At the HSE06 level, substitutional C on an O site near the amorphous Al2O3/amorphous InGaZnO4 interface (1.2 Å deep in a-InGaZnO4, measured from interface 1) (remark: one site in one model; one charge is only metastable; includes a wider rearrangement of the stack; this method missed its lab check) shows an E_t − E_v (+4/+3), a-InGaZnO4 of 4.16 eV. At the r²SCAN level, V_O–N complex near the a-SiO2/a-InGaZnO4 interface, model 2 (0.5 Å deep in a-InGaZnO4, measured from interface 2) (remark: one site in one model; the glass itself may hold the carrier; includes a wider rearrangement of the stack; the same calculation in HSE06 missed its lab check) shows an E_t − E_v (+2/-1), a-InGaZnO4 of 0.64 eV. According to r²SCAN, defect complex V_O + 2 H near the heterointerface of an amorphous HfO2 film on amorphous InGaZnO4 (5.7 Å deep in a-HfO2, measured from interface 1) (remark: one site in one model; one charge is only metastable; the passivant doesn't stay bonded at the defect; includes a wider rearrangement of the stack; the same calculation in HSE06 missed its lab check) has an E_t − E_v (+4/+2), a-InGaZnO4 of 2.45 eV.